Relaxed structures from a DFT study of these cases:
- an O vacancy with added 2 F near the interface of amorphous SiO2 on β-Ga2O3(-201)
- an O vacancy near the interface of amorphous SiO2 on β-Ga2O3(-201)

They can include metastable forms and reference structures, such as a clean host or a free molecule. Learned potentials proposed many of the starting structures, and made any amorphous part.

A periodic cell (F2Ga60O155Si33), relaxed in r2SCAN:
250
Lattice="10.5862 0 0 0.3246 10.5813 0 0 0 27.0751" pbc="T T T"
Ga 4.121 6.852 0.327
Ga 8.026 0.588 0.39
Ga 10.297 2.88 0.629
Ga 1.79 4.762 0.677
O 9.817 1.098 0.846
O 3.546 5.165 0.833
O 5.856 7.17 0.907
O 8.083 9.386 0.899
O 8.993 6.519 1.039
O 1.458 3.028 1.117
O 2.087 0.327 1.236
Ga 6.41 8.835 1.329
O 10.784 8.876 1.266
O 6.973 1.634 1.422
O 3.059 8.004 1.4
O 4.149 2.371 1.475
O 6.329 4.465 1.453
O 5.166 10.105 1.521
O 9.103 3.847 1.564
O 0.87 5.973 1.682
Ga 4.592 4.083 2.208
Ga 0.192 0.071 2.283
Ga 5.348 1.205 2.344
Ga 7.478 3.231 2.307
Ga 6.624 6.094 2.321
Ga 9.071 8.453 2.276
Ga 2.508 2.09 2.406
Ga 1.502 7.54 2.437
Ga 3.561 9.602 2.426
Ga 9.73 5.447 2.519
O 7.246 7.983 2.977
O 0.832 1.514 3.32
O 1.743 9.305 3.336
O 9.566 10.044 3.266
O 3.019 3.67 3.396
O 7.994 5.294 3.441
O 5.116 5.667 3.378
O 10.084 7.272 3.409
O 3.531 0.734 3.46
O 5.82 2.864 3.456
O 6.405 0.084 3.635
O 8.57 2.268 3.654
O 0.167 4.368 3.722
O 4.582 8.526 3.674
O 2.357 6.526 3.788
Ga 8.072 0.593 4.168
Ga 10.267 2.671 4.196
Ga 1.879 4.807 4.224
Ga 4.085 6.859 4.258
Ga 6.243 9.025 4.259
Ga 1.592 9.4 5.229
Ga 3.469 0.91 5.304
Ga 5.647 3.06 5.264
Ga 7.822 5.2 5.285
Ga 9.984 7.295 5.278
O 3.268 9.814 5.847
O 5.15 1.386 5.876
O 7.336 3.529 5.867
O 9.511 5.623 5.884
O 1.073 7.749 5.855
O 0.105 0.013 6.016
O 7.945 0.696 6.045
O 6.63 6.395 6.009
O 8.778 8.49 5.978
O 2.313 2.114 6.074
O 10.146 2.783 6.067
O 4.49 4.235 6.072
O 1.721 4.889 6.085
O 3.898 7.011 6.101
O 6.068 9.145 6.079
Ga 9.448 10.009 7.031
Ga 6.152 0.336 7.114
Ga 0.756 1.53 7.079
Ga 8.362 2.428 7.064
Ga 2.951 3.64 7.099
Ga 10.564 4.519 7.092
Ga 5.103 5.773 7.093
Ga 2.129 6.646 7.069
Ga 7.256 7.897 7.089
Ga 4.284 8.776 7.118
O 9.553 1.189 8.09
O 1.165 3.277 8.131
O 3.313 5.383 8.085
O 0.595 6.05 8.125
O 5.506 7.532 8.085
O 2.732 8.175 8.111
O 7.683 9.653 8.053
O 4.912 10.328 8.111
O 6.841 1.847 8.172
O 9.02 3.912 8.165
O 1.757 0.463 8.329
O 6.161 4.697 8.299
O 8.318 6.789 8.272
O 10.461 8.928 8.266
O 3.982 2.586 8.377
Ga 10.003 7.247 8.841
Ga 7.842 5.121 8.88
Ga 1.568 9.367 8.876
Ga 3.439 0.915 8.974
Ga 5.663 3.044 8.952
Ga 9.388 1.321 9.932
Ga 3.13 5.512 9.927
Ga 7.493 9.779 9.908
Ga 1.04 3.373 9.996
Ga 5.338 7.665 9.956
O 4.839 5.945 10.354
O 7.081 8.059 10.359
O 9.187 10.238 10.429
O 0.443 1.762 10.592
O 2.701 3.848 10.577
O 5.987 0.308 10.724
O 2.073 6.777 10.727
O 9.884 7.28 10.703
O 4.228 8.888 10.687
O 1.364 9.422 10.715
O 3.173 1.111 10.79
O 5.729 3.224 10.823
O 7.763 5.145 10.756
O 10.492 4.585 10.872
O 8.339 2.29 11.282
Ga 8.045 7.006 11.606
Ga 10.269 9.159 11.626
Ga 5.692 4.96 11.694
Ga 0.598 6.177 11.705
Ga 2.759 8.315 11.777
Ga 1.523 0.653 11.912
Ga 6.463 1.714 11.866
Ga 8.958 4.128 11.862
Ga 3.575 2.736 11.992
Ga 4.705 10.379 11.968
O 6.389 6.498 12.437
O 8.718 8.602 12.494
O 10.41 0.163 12.66
O 4.828 1.531 12.74
O 2.985 9.957 12.71
O 4.239 4.342 12.761
O 0.779 7.845 12.845
O 1.967 2.273 12.932
Ga 9.147 1.4 12.982
O 1.509 5.134 13.019
O 8.981 5.867 12.962
O 3.745 7.164 12.95
O 5.761 9.29 13.148
O 7.498 0.698 13.285
O 9.733 3.11 13.296
F 6.929 3.604 13.422
Ga 7.518 9.45 13.544
Ga 3.206 5.6 13.649
Ga 0.894 3.527 13.744
Ga 5.473 7.529 13.746
Si 8.485 6.474 14.476
O 7.388 7.711 14.506
Si 0.613 7.879 14.484
F 5.784 5.289 14.569
O 9.823 7.22 15.032
O 0.843 9.394 14.964
Si 6.824 4.027 15.104
O 1.717 6.86 15.094
O 8.027 5.163 15.323
O 0.769 4.2 15.439
O 4.661 7.496 15.368
O 7.669 2.605 15.502
O 9.173 0.385 15.632
O 3.198 5.11 15.689
Si 1.54 5.491 15.976
O 5.544 3.612 16.101
Si 0.399 10.426 16.127
O 1.034 1.137 16.376
Si 8.038 1.329 16.395
O 3.062 2.796 16.577
Si 4.094 4.024 16.631
Si 4.734 8.178 16.77
O 6.775 0.438 16.919
O 3.789 9.517 16.905
O 6.272 8.59 17.16
Si 1.944 2.006 17.422
O 0.937 5.922 17.393
O 0.421 9.512 17.448
O 8.852 1.735 17.733
O 4.146 7.233 17.976
Si 6.654 9.892 18.03
O 4.204 4.645 18.127
O 7.983 4.144 18.173
O 2.826 1.096 18.405
O 1.087 2.967 18.401
Si 3.699 10.174 18.39
O 9.038 6.441 18.597
O 6.351 6.141 18.727
Si 10.659 6.28 18.727
Si 4.738 6.017 18.841
Si 8.335 2.737 18.871
O 5.27 10.22 18.88
Si 7.787 5.5 19.038
Si 0.907 9.2 18.962
O 7.898 9.594 19.044
O 2.495 9.411 19.199
O 0.628 7.659 19.312
O 6.958 2.195 19.545
Si 0.447 3.486 19.801
O 0.367 5.095 19.768
O 10.479 10.13 19.838
O 9.544 2.867 19.935
Si 8.929 9.849 20.277
O 4.245 6.093 20.379
O 7.786 5.07 20.599
O 8.06 0.512 21.132
Si 6.88 1.598 21.06
O 1.25 3.135 21.135
O 5.449 0.904 21.326
O 9.033 8.604 21.316
O 3.272 10.33 21.717
Si 7.224 4.428 21.981
Si 4.327 5.676 21.954
O 3.473 2.365 22.091
O 7.259 2.81 22.053
Si 4.07 0.885 22.162
O 5.659 4.786 22.155
Si 2.276 3.401 22.348
O 2.966 4.864 22.334
O 0.848 8.834 22.519
Si 9.787 8.704 22.755
Si 2.124 9.823 22.81
O 4.473 6.937 22.957
O 8.21 4.994 23.121
O 1.148 0.633 23.29
O 9.265 10.059 23.496
O 9.295 7.397 23.579
O 4.437 0.627 23.717
O 1.483 3.131 23.765
O 3.023 9.242 24.019
Si 8.246 6.263 24.12
O 6.717 6.698 24.294
Si 0.92 1.75 24.412
Si 5.21 7.255 24.392
O 5.517 8.848 24.586
Si 4.367 9.951 24.633
O 9.928 1.638 24.782
Si 9.003 0.27 24.9
O 8.732 5.787 25.572
O 4.274 6.772 25.601
O 7.684 0.732 25.678
O 1.672 1.419 25.825
O 9.945 9.707 25.897
O 4.084 10.471 26.141
O 0.236 7.226 26.29
O 1.815 9.364 26.345
Si 2.262 0.162 26.679
O 0.148 4.626 26.694
Si 9.798 6.026 26.739
Si 0.378 8.773 26.686

A periodic cell (F2Ga60O155Si33, charge +1, net moment 1 μB), relaxed in r2SCAN:
250
Lattice="10.5862 0 0 0.3246 10.5813 0 0 0 27.0751" pbc="T T T"
Ga 8.004 0.605 0.338
Ga 4.103 6.826 0.374
Ga 10.297 2.91 0.58
Ga 1.783 4.782 0.684
O 9.776 1.143 0.828
O 5.838 7.183 0.916
O 8.063 9.411 0.869
O 3.522 5.167 0.952
O 8.996 6.587 1.051
O 2.054 0.395 1.213
O 1.432 3.067 1.164
O 10.777 8.924 1.236
Ga 6.388 8.859 1.262
O 6.939 1.657 1.368
O 3.027 8.025 1.365
O 5.134 10.13 1.449
O 4.13 2.402 1.489
O 9.096 3.888 1.514
O 6.31 4.496 1.453
O 0.837 6.017 1.638
Ga 0.15 0.098 2.249
Ga 7.475 3.247 2.235
Ga 9.053 8.458 2.226
Ga 5.35 1.192 2.32
Ga 4.588 4.132 2.258
Ga 6.627 6.131 2.317
Ga 2.449 2.096 2.422
Ga 1.467 7.573 2.417
Ga 3.532 9.623 2.366
Ga 9.718 5.476 2.507
O 7.233 8.009 2.951
O 9.536 10.059 3.232
O 0.793 1.518 3.323
O 1.73 9.334 3.299
O 3.519 0.758 3.416
O 5.771 2.872 3.413
O 3.025 3.648 3.429
O 7.993 5.328 3.418
O 5.127 5.693 3.401
O 10.089 7.309 3.386
O 6.38 0.104 3.595
O 8.531 2.295 3.602
O 4.559 8.558 3.627
O 0.16 4.388 3.687
O 2.345 6.531 3.739
Ga 8.051 0.613 4.124
Ga 10.226 2.701 4.157
Ga 1.867 4.822 4.202
Ga 4.06 6.899 4.224
Ga 6.226 9.039 4.216
Ga 5.604 3.09 5.227
Ga 9.961 7.336 5.247
Ga 1.561 9.435 5.184
Ga 3.436 0.944 5.266
Ga 7.791 5.239 5.255
O 5.114 1.416 5.835
O 7.294 3.564 5.81
O 9.483 5.665 5.849
O 1.055 7.783 5.82
O 3.236 9.85 5.809
O 8.745 8.531 5.931
O 0.069 0.046 5.96
O 7.906 0.728 5.997
O 2.268 2.148 6.019
O 10.098 2.821 6.023
O 4.446 4.267 6.028
O 6.598 6.439 5.964
O 6.038 9.182 6.035
O 1.687 4.928 6.056
O 3.863 7.05 6.065
Ga 0.711 1.566 7.018
Ga 8.318 2.47 7.016
Ga 5.068 5.81 7.037
Ga 2.097 6.68 7.042
Ga 7.224 7.942 7.039
Ga 9.412 10.048 6.976
Ga 6.122 0.367 7.073
Ga 2.9 3.676 7.052
Ga 10.519 4.559 7.057
Ga 4.255 8.81 7.069
O 9.519 1.219 8.022
O 5.474 7.57 8.037
O 7.65 9.689 8.026
O 6.794 1.888 8.11
O 1.114 3.314 8.084
O 8.962 3.962 8.104
O 3.289 5.417 8.051
O 0.559 6.089 8.097
O 2.713 8.204 8.088
O 4.881 10.357 8.07
O 6.113 4.742 8.241
O 8.274 6.848 8.224
O 10.434 8.962 8.2
O 1.711 0.496 8.272
O 3.921 2.611 8.307
Ga 7.793 5.179 8.824
Ga 9.957 7.293 8.787
Ga 1.53 9.401 8.809
Ga 3.394 0.942 8.904
Ga 5.604 3.083 8.864
Ga 9.386 1.31 9.855
Ga 0.971 3.43 9.946
Ga 3.139 5.517 9.891
Ga 5.297 7.706 9.889
Ga 7.496 9.8 9.89
O 4.821 6.01 10.375
O 7.014 8.1 10.371
O 9.215 10.216 10.361
O 0.444 1.777 10.512
O 2.651 3.864 10.524
O 9.841 7.335 10.65
O 4.214 8.964 10.628
O 6.024 0.355 10.728
O 3.165 1.106 10.734
O 5.58 3.255 10.716
O 7.687 5.259 10.679
O 2.064 6.755 10.733
O 1.355 9.427 10.665
O 10.365 4.605 10.777
O 8.367 2.253 11.145
Ga 0.479 6.196 11.6
Ga 7.969 7.045 11.606
Ga 2.716 8.375 11.641
Ga 10.251 9.168 11.611
Ga 5.743 4.964 11.668
Ga 1.482 0.763 11.828
Ga 6.478 1.853 11.819
Ga 8.839 4.146 11.833
Ga 3.582 2.827 11.946
Ga 4.771 10.458 11.877
O 8.665 8.659 12.443
O 10.424 0.178 12.623
O 6.344 6.475 12.568
O 2.982 10.053 12.6
O 4.823 1.61 12.667
F 7.128 3.722 12.655
O 4.15 4.509 12.692
O 0.733 7.836 12.815
Ga 9.146 1.42 12.882
O 1.972 2.315 12.857
O 1.355 5.126 12.884
O 8.922 5.907 12.926
O 3.664 7.385 12.95
O 9.717 3.119 13.249
O 5.727 9.372 13.155
O 7.498 0.777 13.286
Ga 2.995 5.781 13.327
Ga 7.505 9.529 13.528
Ga 0.874 3.52 13.706
Ga 5.421 7.622 13.733
Si 8.401 6.501 14.432
F 5.749 3.599 14.454
Si 0.605 7.777 14.462
O 7.397 7.81 14.491
O 1.75 6.692 14.968
O 9.808 7.12 15.004
O 0.876 9.278 14.987
O 7.726 5.231 15.234
O 0.97 4.098 15.413
O 4.809 7.186 15.384
Si 6.782 3.942 15.593
O 9.299 0.407 15.666
O 7.65 2.58 15.793
Si 1.575 5.434 16.062
Si 0.534 10.409 16.11
O 1.23 1.104 16.245
O 3.156 5.208 16.339
Si 8.143 1.218 16.525
O 3.377 2.742 16.718
O 5.69 4.229 16.755
Si 4.852 7.927 16.788
O 6.892 0.266 16.93
O 3.881 9.258 16.88
Si 4.106 4.132 17.105
O 6.384 8.394 17.145
O 0.654 5.968 17.257
Si 2.132 1.92 17.36
O 0.569 9.578 17.479
O 8.945 1.622 17.859
O 4.291 7.055 18.047
Si 6.746 9.701 18.021
O 2.904 0.892 18.309
O 1.245 2.873 18.332
O 8.184 4.122 18.267
Si 3.783 9.977 18.348
O 4.115 4.529 18.688
Si 10.643 6.254 18.737
O 9.027 6.447 18.81
O 5.354 10.039 18.839
Si 8.497 2.695 18.969
O 6.387 5.997 19.027
Si 0.989 9.161 18.989
O 7.987 9.449 19.037
Si 4.771 5.965 19.127
Si 7.857 5.408 19.221
O 2.592 9.276 19.226
O 0.682 7.615 19.282
O 7.08 2.232 19.609
Si 0.646 3.421 19.747
O 0.509 5.026 19.67
O 10.536 10.059 19.877
O 9.756 2.781 19.977
Si 8.977 9.761 20.29
O 4.255 6.307 20.611
O 7.94 4.884 20.747
O 1.54 3.093 21.033
O 8.022 0.412 21.116
Si 6.885 1.551 21.072
O 5.39 0.953 21.204
O 9.082 8.518 21.327
O 3.243 10.348 21.751
Si 7.243 4.323 22.101
Si 4.364 5.705 22.113
Si 4.123 0.813 22.197
O 7.224 2.7 22.161
O 5.699 4.79 22.193
O 3.526 2.281 22.449
Si 2.346 3.367 22.405
O 3.035 4.827 22.45
O 0.865 8.806 22.578
Si 9.805 8.632 22.776
Si 2.135 9.803 22.861
O 4.504 6.935 23.144
O 8.168 4.898 23.283
O 1.158 0.587 23.405
O 9.215 9.976 23.486
O 4.726 0.311 23.613
O 9.332 7.312 23.592
O 1.344 3.15 23.696
O 3.07 9.206 24.036
Si 8.257 6.232 24.185
Si 0.798 1.789 24.387
O 6.764 6.774 24.368
Si 5.221 7.176 24.589
O 9.793 1.649 24.66
Si 4.384 9.917 24.698
Si 8.93 0.254 24.847
O 5.388 8.734 25.076
O 7.61 0.695 25.639
O 8.736 5.794 25.648
O 4.293 6.481 25.694
O 1.449 1.558 25.885
O 9.932 9.761 25.888
O 3.657 0.179 26.028
O 0.252 7.275 26.279
O 1.809 9.454 26.316
Si 2.173 0.3 26.64
O 0.18 4.657 26.68
Si 0.38 8.83 26.656
Si 9.835 6.071 26.765

A periodic cell (F2Ga60O155Si33, charge +1, net moment 1 μB), relaxed in r2SCAN:
250
Lattice="10.5862 0 0 0.3246 10.5813 0 0 0 27.0751" pbc="T T T"
Ga 8.008 0.601 0.334
Ga 4.107 6.824 0.386
Ga 10.294 2.908 0.586
Ga 1.787 4.774 0.678
O 9.78 1.139 0.822
O 3.52 5.168 0.949
O 5.843 7.182 0.918
O 8.07 9.405 0.861
O 9.008 6.593 1.051
O 2.051 0.389 1.208
O 1.423 3.069 1.171
O 10.788 8.922 1.234
Ga 6.395 8.858 1.258
O 6.953 1.654 1.363
O 6.319 4.494 1.44
O 3.028 8.024 1.368
O 5.136 10.122 1.437
O 4.122 2.392 1.453
O 9.094 3.889 1.516
O 0.842 6.008 1.641
Ga 0.161 0.104 2.246
Ga 7.472 3.244 2.239
Ga 4.592 4.083 2.219
Ga 9.057 8.457 2.22
Ga 5.332 1.216 2.272
Ga 6.618 6.118 2.317
Ga 2.49 2.102 2.399
Ga 1.466 7.572 2.41
Ga 3.537 9.627 2.361
Ga 9.718 5.47 2.502
O 7.237 8.011 2.95
O 9.542 10.058 3.229
O 0.81 1.516 3.321
O 1.73 9.33 3.3
O 3.513 0.735 3.417
O 5.81 2.875 3.41
O 3.026 3.648 3.438
O 7.998 5.334 3.421
O 5.123 5.68 3.392
O 10.093 7.309 3.382
O 6.372 0.117 3.585
O 8.544 2.295 3.607
O 4.556 8.561 3.629
O 0.147 4.392 3.701
O 2.333 6.541 3.749
Ga 8.046 0.616 4.106
Ga 10.242 2.69 4.152
Ga 1.866 4.82 4.174
Ga 4.061 6.892 4.196
Ga 6.224 9.051 4.197
Ga 3.443 0.934 5.249
Ga 5.626 3.08 5.206
Ga 9.965 7.333 5.233
Ga 1.572 9.434 5.173
Ga 7.811 5.221 5.251
O 5.114 1.416 5.838
O 7.305 3.559 5.834
O 1.053 7.788 5.826
O 3.236 9.849 5.834
O 9.491 5.672 5.868
O 8.761 8.523 5.942
O 0.092 0.036 5.98
O 7.922 0.715 5.995
O 2.275 2.125 6.031
O 10.107 2.809 6.024
O 4.47 4.258 6.018
O 1.687 4.92 6.043
O 6.62 6.425 5.968
O 3.872 7.051 6.045
O 6.05 9.177 6.026
Ga 6.14 0.352 7.042
Ga 0.722 1.553 7.032
Ga 8.342 2.453 7.021
Ga 2.913 3.665 7.005
Ga 10.532 4.548 7.042
Ga 5.087 5.803 7.002
Ga 2.102 6.679 6.997
Ga 7.239 7.932 7.028
Ga 9.431 10.042 6.978
Ga 4.263 8.8 7.057
O 9.546 1.204 8.043
O 3.294 5.419 7.996
O 5.477 7.562 8.02
O 7.659 9.674 8.024
O 6.801 1.865 8.096
O 1.108 3.299 8.076
O 8.98 3.962 8.103
O 0.596 6.073 8.127
O 2.725 8.169 8.111
O 4.91 10.343 8.08
O 8.275 6.843 8.244
O 10.447 8.952 8.207
O 1.74 0.489 8.321
O 3.921 2.631 8.293
O 6.108 4.748 8.259
Ga 5.619 3.068 8.82
Ga 7.802 5.163 8.818
Ga 9.97 7.279 8.777
Ga 1.546 9.383 8.821
Ga 3.434 0.953 8.882
Ga 3.086 5.555 9.789
Ga 9.423 1.288 9.893
Ga 0.917 3.422 9.921
Ga 5.251 7.709 9.857
Ga 7.497 9.77 9.874
O 4.763 6.017 10.358
O 6.963 8.089 10.373
O 9.2 10.208 10.368
O 0.502 1.744 10.538
O 2.586 3.921 10.466
O 9.81 7.313 10.643
O 4.144 8.94 10.606
O 3.329 1.198 10.741
O 5.558 3.191 10.694
O 7.644 5.225 10.688
O 1.305 9.354 10.668
O 6.032 0.302 10.787
O 10.33 4.569 10.809
O 8.302 2.357 10.907
O 2.105 6.623 10.974
Ga 5.777 4.945 11.577
Ga 7.928 7.016 11.584
Ga 10.218 9.186 11.626
Ga 6.646 1.825 11.716
Ga 0.314 6.191 11.706
Ga 2.654 8.467 11.742
Ga 3.557 2.869 11.767
Ga 8.832 3.994 11.796
Ga 4.705 10.359 11.828
Ga 1.461 0.798 11.949
O 8.617 8.648 12.414
O 4.869 1.62 12.602
O 4.17 4.47 12.551
O 6.311 6.438 12.565
O 2.96 10.116 12.625
O 10.389 0.186 12.67
F 7.149 3.62 12.667
Ga 2.95 5.785 12.717
O 2.02 2.382 12.847
O 0.682 7.884 12.849
O 8.937 5.918 12.908
O 1.262 5.173 12.967
O 3.613 7.411 12.999
O 5.647 9.355 13.149
O 7.496 0.765 13.285
O 9.737 3.022 13.293
Ga 9.228 1.275 13.531
Ga 7.424 9.507 13.461
Ga 0.895 3.542 13.747
Ga 5.36 7.576 13.753
F 5.667 3.686 14.419
Si 8.369 6.549 14.395
O 7.328 7.827 14.448
Si 0.555 7.847 14.503
O 9.72 7.231 14.997
O 0.792 9.385 14.983
O 1.649 6.831 15.099
O 7.697 5.278 15.189
O 0.999 4.126 15.441
O 4.828 7.175 15.434
O 9.328 0.669 15.517
Si 6.702 4.044 15.554
O 7.55 2.656 15.755
Si 1.522 5.517 16.075
Si 0.56 10.54 16.081
O 1.251 1.225 16.183
Si 8.1 1.341 16.505
O 3.066 5.341 16.502
O 3.399 2.854 16.691
O 5.648 4.369 16.727
Si 4.856 7.955 16.807
O 6.947 0.284 16.891
O 3.886 9.293 16.854
Si 4.073 4.258 17.136
O 6.393 8.439 17.145
O 0.489 5.923 17.244
Si 2.153 2.034 17.325
O 0.482 9.781 17.475
O 8.955 1.73 17.795
Si 6.754 9.746 18.012
O 4.307 7.138 18.109
O 2.921 0.967 18.227
O 1.266 2.953 18.324
O 8.144 4.183 18.288
Si 3.781 10.048 18.299
O 4.153 4.579 18.732
Si 10.607 6.301 18.733
O 5.354 10.124 18.793
O 9.002 6.503 18.896
Si 8.504 2.756 18.965
Si 0.957 9.258 18.953
O 7.983 9.508 19.04
O 6.38 6.074 19.105
Si 4.765 6.03 19.181
O 0.673 7.697 19.156
O 2.56 9.383 19.167
Si 7.837 5.455 19.274
O 7.113 2.22 19.6
Si 0.665 3.499 19.743
O 0.526 5.107 19.695
O 9.778 2.837 19.946
O 10.517 10.108 19.893
Si 8.964 9.784 20.311
O 4.219 6.355 20.654
O 7.932 4.879 20.777
O 1.548 3.143 21.026
Si 6.874 1.562 21.073
O 7.999 0.415 21.155
O 5.371 0.977 21.176
O 9.089 8.522 21.318
O 3.238 10.357 21.736
Si 7.22 4.33 22.127
Si 4.348 5.73 22.146
Si 4.114 0.826 22.185
O 7.194 2.709 22.163
O 5.681 4.811 22.201
O 3.514 2.292 22.443
Si 2.339 3.385 22.414
O 3.027 4.845 22.486
O 0.873 8.804 22.565
Si 9.815 8.623 22.771
Si 2.137 9.809 22.854
O 4.506 6.96 23.168
O 8.147 4.889 23.312
O 1.155 0.591 23.394
O 9.22 9.959 23.485
O 4.73 0.32 23.592
O 9.346 7.294 23.57
O 1.328 3.152 23.692
O 3.079 9.219 24.025
Si 8.261 6.238 24.193
Si 0.79 1.788 24.385
O 6.777 6.806 24.366
O 9.785 1.641 24.646
Si 5.233 7.2 24.607
Si 4.389 9.936 24.691
Si 8.932 0.241 24.845
O 5.395 8.759 25.082
O 7.61 0.677 25.633
O 8.741 5.812 25.655
O 4.31 6.495 25.705
O 1.439 1.56 25.88
O 9.945 9.755 25.883
O 3.657 0.205 26.012
O 0.269 7.275 26.278
O 1.823 9.458 26.308
Si 2.179 0.31 26.637
O 0.18 4.658 26.675
Si 0.397 8.83 26.655
Si 9.848 6.076 26.769
